formula	symmetry	case	functional	remark	result
Ru3As7P5	P1	+1% uniaxial strain along [010]	DFT-PBEsol	doubtful	relative permittivity εr (electronic contribution, averaged over directions) 20.89; isotropically averaged refractive index n(λ → ∞) 4.571
RuCuAl2	Fm-3m, cubic	-	optB88-vdW	-	atomic volume 13.6 Å³/atom